Computed values

Q: What does HSE06 (CP2K, on relaxed structures, arrangements: 3, auxiliary basis: admm-tz2p) give for silicon moving by the Si(0)-Si(2+)-O route at the boundary of SiO₂ with (110)-oriented silicon (entry 9 of model H, Si-Si length 2.36 Å, Si-O-Si angle 122 deg)?
A: The defect formation energy E_form, taking the atom in crystalline silicon as the reference is 2.87 eV.